r2SCAN meta-GGA predicts that Ti4Ru3Ga (P4/mmm) has a N(EF) of 0.47 per eV per atom.

r2SCAN meta-GGA gives Zr2NiIr (Amm2) a N(EF) of 0.77 per eV per atom.

r2SCAN+rVV10 predicts that Ba2Pd4Bi3Sb (P-4m2) has a N(EF) of 0.50 per eV per atom.

r2SCAN meta-GGA gives CoNb4C2S4 (P2/m) a N(EF) of 0.27 per eV per atom.

r2SCAN meta-GGA gives Sc2Au17 (R-3m) a N(EF) of 0.39 per eV per atom.

r2SCAN meta-GGA predicts that TaCu3Zn2 (P4/mmm) has a N(EF) of 0.37 per eV per atom.

r2SCAN meta-GGA predicts that Pd12PtSb3 (P4/mmm) has a N(EF) of 0.30 per eV per atom.

r2SCAN meta-GGA gives Sc2NiZn (P4/mmm) a N(EF) of 0.58 per eV per atom.

r2SCAN meta-GGA gives Sc4InGaC2 (P-6m2) a N(EF) of 0.37 per eV per atom.

r2SCAN meta-GGA predicts that Er3Pd20P6 (Fm-3m) has a N(EF) of 0.42 per eV per atom.

r2SCAN meta-GGA predicts that La2Cu4ZnSn (P-3m1) has a N(EF) of 0.66 per eV per atom.

r2SCAN meta-GGA predicts that Y5ZnSe4 (I4/m) has a N(EF) of 0.30 per eV per atom.

r2SCAN meta-GGA predicts that Fe5Ni3 (Fmmm) has a N(EF) of 0.64 per eV per atom.

r2SCAN meta-GGA gives LaFe9Al4 (I4/mcm) a N(EF) of 0.64 per eV per atom.

r2SCAN meta-GGA predicts that ScMoB2 (Pmc21) has a N(EF) of 0.35 per eV per atom.

r2SCAN meta-GGA predicts that AuSb2Se (Pmmm) has a N(EF) of 0.39 per eV per atom.